First-principles data

HSE predicts that the (001) MoRb₂O₂S₂ surface [C2/c, No. 15] (4.2 Å thick film) has an E_vac − E_VBM of 6.1 eV. GGA-PBEsol gives the (010) NiScLaS₃ surface [P2₁/m, No. 11] (7.5 Å thick film) an E_vac − E_VBM of 4.0 eV. GGA-PBEsol predicts that the (001) surface of SrAg2Te2 [C2/c] (10.1 Å film) has an E_vac − E_VBM of 4.8 eV. HSE predicts that the (101̄0) IrNaRb₂Br₆ surface [P3̄m1, No. 164] (6.4 Å thick film) has an E_vac − E_VBM of 5.8 eV. optB88-vdW gives the (001) AgBaI₃ surface [C2/m, No. 12] (15.2 Å thick film) an E_vac − E_VBM of 5.5 eV. LDA predicts that the (110) ZnCu₂GeS₂Se₂ surface [Pmn2₁, No. 31] (10.0 Å thick film) has an E_vac − E_VBM of 5.2 eV. HISS predicts that the (010) GaNi₂AgF₈ surface [Cmmm, No. 65] (10.1 Å thick film) has an E_vac − E_VBM of 8.0 eV. r²SCAN+D3(BJ)-ATM gives the (010) surface of In3Ga2P2As3 [Cm] (6.2 Å film) an E_vac − E_VBM of 5.3 eV. GGA-PBEsol gives the (111) K2PtCl6-type HfRb₂Cl₆ surface (17.5 Å thick film) an E_vac − E_VBM of 6.9 eV. r²SCAN+rVV10+SOC gives the (110) CaRb₂Br₄ surface [C2/m, No. 12] (8.2 Å thick film) an E_vac − E_VBM of 6.6 eV. HSEsol predicts that the (100) surface of CsKS [P4/nmm] (7.6 Å film) has an E_vac − E_VBM of 3.3 eV. HSE gives the (100) surface of LiVF6 [C2/m] (11.3 Å film) an E_vac − E_VBM of 11.4 eV. GGA-PBEsol gives the (010) ZrCa₂O₄ surface [Pbam, No. 55] (9.8 Å thick film) an E_vac − E_VBM of 5.1 eV. r²SCAN gives the (001) scheelite-type TcKO₄ surface [I4₁/a, No. 88] (12.6 Å thick film) an E_vac − E_VBM of 7.9 eV. GGA-PBEsol predicts that the (100) Ag₃AsS₄ surface [I4̄2m, No. 121] (11.3 Å thick film) has an E_vac − E_VBM of 5.9 eV. HSE gives the (101) HfGeO₄ surface [I4₁/a, No. 88] (4.4 Å thick film) an E_vac − E_VBM of 8.1 eV. r²SCAN gives P substituting for S (site 1 of 3) in a sheet of InAlS3 (1 in 24) (remark: doubtful) an E_vac − E_VBM of 6.7 eV. r²SCAN+D3(BJ) predicts that a nanosheet of Sn₂MgO₃ [Pmmn, No. 59] (2-layer stack) has an E_vac − E_VBM of 4.6 eV. r²SCAN+D3(BJ) predicts that a sheet of In5Ga3Te2Se6 [Cm] (1 layer) (remark: doubtful) has an E_vac − E_VBM of 6.0 eV. LDA predicts that the (100) AlNaSe₂ surface [I4/mcm, No. 140] (15.1 Å thick film) has an E_vac − E_VBM of 6.2 eV. r²SCAN gives the (010) Si₂CGe surface [Cm, No. 8] (8.3 Å thick film) an E_vac − E_VBM of 4.8 eV. GGA-PBEsol predicts that the (112̄0) CuSiAsS surface [R3m, No. 160] (9.4 Å thick film) has an E_vac − E_VBM of 5.1 eV. EV93 gives the (100) Sc₄GeO₈ surface [C2/m, No. 12] (10.1 Å thick film) an E_vac − E_VBM of 7.6 eV. GGA-PBEsol predicts that the (10-10) surface of MgSc2SnO6 [P-3m1] (5.8 Å film) has an E_vac − E_VBM of 5.7 eV.